First-principles data

Q: What does PBE0-1/3 give for ordered CuInSe<sub>1.5</sub>S<sub>0.5</sub> (C2, monoclinic)?
A: The energy of mixing from CuInSe2 and CuInS2 in the I-42d structure is 2.810 meV/atom.

Q: What does TM give for ordered CuInSe<sub>0.5</sub>S<sub>1.5</sub> (C2, monoclinic) (remark: doubtful: it includes the strain energy of another functional's geometry)?
A: The energy of mixing from CuInSe2 and CuInS2 in the I-42d structure is 1.259 meV/atom.